## Au3 Ba2 In1 Sb4 (P$\bar{4}$m2)
r2SCAN+rVV10 results
minimum gold–antimony bond distance d$_{min}$: 2.72 angstrom
minimum indium–antimony bond distance d$_{min}$: 2.90 angstrom
minimum barium–antimony bond distance d$_{min}$: 3.69 angstrom